Compound	Symmetry	Method	Result	experimental value
BaB2O4	Pbcn	DFT (r2SCAN)	volumetric mass density 3.75 g/cm3; energy relative to the most stable decomposition products 9 meV/atom; E_coh per atom 6.57 eV atom⁻¹	BaB2O4 (β, R3c): density 3.85 g/cm³ (single crystal)
CoScH6	R-3m	DFT-PBEsol	net magnetic moment μ 0.0 Bohr magnetons per atom	-
TlAuSe	Cmcm	vdW-DF-cx	computed band gap Eg 0.4 eV	-
RbPaS3	Pm-3m	an optimally tuned hybrid (PBE-based)	tuned SR EXX fraction 26.1 %; spread Ω of the Wannier function used in the optimal tuning 2.51 Å²	-
BiOF	P3_121	DFT-PBE	net magnetic moment μ 0.0 Bohr magnetons per atom	-
Tl2SnTe2	P-3m1	r2SCAN+rVV10	volumetric mass density 7.57 g/cm3; E_coh per atom 2.92 eV atom⁻¹; DOS at the Fermi level 0.024 per eV per atom	-
Tl2SiS3	C2/m	r2SCANh	computed minimum direct energy gap 2.83 eV; computed band gap including spin-orbit coupling 2.64 eV; volumetric mass density 5.42 g/cm3; energy relative to the most stable decomposition products -6 meV/atom	Tl2SiS3 (P-1): band gap 2.6 eV; Tl2SiS3 (triclinic, P-1): density 5.62 g/cm³ (experimental density)
marcasite-type MnSb2	Pnnm	r2SCAN+rVV10	heat of formation -0.1 eV atom⁻¹	-
Sn3IrRh2Zr3	P-62m	DFT (r2SCAN)	V/N 19 Å3/atom	-
MnCs3F6	I4/mmm	r2SCAN+U	V/N 21 Å3/atom	-
CrFe3Sr4O8	I4/mmm	DFT (r2SCAN)	volumetric mass density 5.30 g/cm3; energy relative to the most stable decomposition products 88 meV/atom; E_coh per atom 5.27 eV atom⁻¹; DOS at the Fermi level 0.03 per eV per atom	-
MoCrBa2F6	I4/mmm	DFT-PBE	V/N 19 Å3/atom	-
Nb2Co3Ga	P63/mmc	DFT (r2SCAN)	V/N 14 Å3/atom	-
PdTbGe2	Immm	DFT (r2SCAN)	volumetric mass density 8.82 g/cm3; energy relative to the most stable decomposition products -2 meV/atom; DOS at the Fermi level 0.33 per eV per atom	-
Tl2TcF6	P-3m1	r2SCAN+rVV10	volumetric mass density 7.20 g/cm3; energy relative to the most stable decomposition products -72 meV/atom; E_coh per atom 4.20 eV atom⁻¹	-
KOH·5H2O	Cmm2	r2SCAN+rVV10	volumetric mass density 1.86 g/cm3; energy relative to the most stable decomposition products 23 meV/atom	-